{"formula": "Y2TaRuSi2", "sg": "P-4m2", "xc": "r2SCAN meta-GGA", "Fermi-level density of states [per eV per atom]": 0.55}
{"formula": "SrIrZn3", "sg": "P4/nmm", "xc": "r2SCAN meta-GGA", "Fermi-level density of states [per eV per atom]": 0.44}
{"formula": "Ba3PtAs", "sg": "P21/c", "xc": "r2SCAN+rVV10", "Fermi-level density of states [per eV per atom]": 0.43}
{"formula": "TiIrPtZn", "sg": "I-4m2", "xc": "r2SCAN meta-GGA", "Fermi-level density of states [per eV per atom]": 0.31}
{"formula": "Y₂RhZn₃", "sg": "Cm", "xc": "r2SCAN meta-GGA", "Fermi-level density of states [per eV per atom]": 0.62}
{"formula": "HfRh₂", "sg": "Pnma", "xc": "r2SCAN meta-GGA", "Fermi-level density of states [per eV per atom]": 0.55}
{"formula": "HfTi₅C₆", "sg": "C2/m", "xc": "r2SCAN meta-GGA", "Fermi-level density of states [per eV per atom]": 0.13}
{"formula": "La₂YCu₂Ga₂", "sg": "R-3m", "xc": "r2SCAN meta-GGA", "Fermi-level density of states [per eV per atom]": 0.58}